TlAgCa2Cl6 in R3; r2SCAN+rVV10; m_n* parallel to the (001) plane 0.86 m₀; electron effective mass along c 1.6 m₀
NiMnO2F2 in P2/c; r2SCAN+U; effective electron mass at 16° to the [10−1] direction 3.8 m₀; effective electron mass at 22° to the [101] direction 10 m₀; electron effective mass along the b axis 37 m₀
Cu2MgSnTe4 in Pmn21; r2SCAN+rVV10; electron effective mass along a 0.35 m₀; electron effective mass along c 0.41 m₀; electron effective mass along the b axis 0.59 m₀
K5OI2Br in Immm; r2SCAN+rVV10; electron effective mass along a 0.37 m₀; electron effective mass along the b axis 0.42 m₀; electron effective mass along c 0.42 m₀
TlPb3Br7 in C2/m; r2SCAN+rVV10; electron effective mass at 19° from the normal to the bc plane 0.35 m₀; electron effective mass along the b axis 0.52 m₀; effective mass m_n* for electrons 19° away from the c axis 2.0 m₀
Cs3MoF6 in I4/mmm; r2SCAN+U; m_n* parallel to the (001) plane 0.47 m₀; electron effective mass along c 0.56 m₀
Pb2CdO2Br2 in C2/m; r2SCAN+rVV10; conduction-band effective mass at 7° from the a axis 0.29 m₀; electron effective mass along the b axis 0.40 m₀; electron effective mass along a direction 7° from the reciprocal axis c* 1.8 m₀
SrAgScSe3 in C2/m; DFT (r2SCAN); electron effective mass along the b axis 0.41 m₀; electron effective mass along c 0.51 m₀; conduction-band effective mass along the bc-plane normal 1.3 m₀
potassium hexabromoosmate (K2OsBr6) in C2/m; r2SCAN+rVV10; electron effective mass at 2° from the normal to the bc plane 3.7 m₀; effective mass m_n* for electrons 2° away from the c axis 7.0 m₀; electron effective mass along the b axis 9.1 m₀
Mn3O2F4 in C2; r2SCAN+U; effective electron mass at 9° to the [10−1] direction 0.95 m₀; electron effective mass along the b axis 1.6 m₀; effective electron mass at 13° to the [101] direction 5.0 m₀
Tl2SrMgCl6 in R-3; r2SCAN+rVV10; m_n* parallel to the (001) plane 1.1 m₀; electron effective mass along c 0.54 m₀
CsRbCO3 in C2/c; DFT (r2SCAN); effective mass m_n* for electrons 8° away from the c axis 0.37 m₀; conduction-band effective mass normal to that direction 0.61 m₀
lithium yttrium iodide (Li3YI6) in C2; r2SCAN+rVV10; electron effective mass at 10° from the normal to the bc plane 1.1 m₀; electron effective mass along the b axis 1.2 m₀; effective mass m_n* for electrons 10° away from the c axis 1.4 m₀
YScNi2Sb2 in Pm; DFT (r2SCAN); electron effective mass along the b axis 0.68 m₀; conduction-band effective mass at 2° from the a axis 0.71 m₀; electron effective mass along a direction 2° from the reciprocal axis c* 0.76 m₀
Fr3KSe2 in P-4m2; r2SCAN+rVV10; m_n* parallel to the (001) plane 0.29 m₀; electron effective mass along c 0.30 m₀
Tl2ZnBr8 in C2/m; r2SCAN+rVV10; electron effective mass at 2° from the normal to the bc plane 0.33 m₀; electron effective mass along the b axis 0.47 m₀; effective mass m_n* for electrons 2° away from the c axis 0.73 m₀
C14H15N3 in P-1; r2SCAN+rVV10; effective electron mass at 23° to the [1−1−1] direction 4.3 m₀; effective electron mass at 21° to the [11−1] direction 11 m₀; effective electron mass at 7° to the [101] direction 21 m₀
Ca2Mn3O8 in C2/m; r2SCAN+U; electron effective mass along the b axis 0.90 m₀; conduction-band effective mass at 3° from the a axis 2.9 m₀; electron effective mass along a direction 3° from the reciprocal axis c* 13 m₀
Ca2LaTaN4 in Pmn21; DFT (r2SCAN); electron effective mass along c 0.59 m₀; electron effective mass along a 1.8 m₀; electron effective mass along the b axis 1.8 m₀
RbHgF2 in Pm; DFT (r2SCAN); electron effective mass at 19° from the normal to the bc plane 0.58 m₀; electron effective mass along the b axis 0.92 m₀; effective mass m_n* for electrons 19° away from the c axis 1.9 m₀
Bi4CoFe3O12 in P1; r2SCAN+U; effective electron mass at 7° to the [110] direction 5.7 m₀; effective electron mass at 7° to the [1−10] direction 20 m₀
RhSbS3 in Pnma; DFT (r2SCAN); electron effective mass along a 0.68 m₀; electron effective mass along c 0.70 m₀; electron effective mass along the b axis 0.89 m₀
afwillite (Ca3Si2O6(OH)2·2H2O); DFT (r2SCAN); electron effective mass along a direction 11° from the reciprocal axis c* 0.47 m₀; conduction-band effective mass normal to that direction 0.49 m₀
Rb3AgPu2S6 in C2/m; r2SCAN+rVV10; electron effective mass along a 6.7 m₀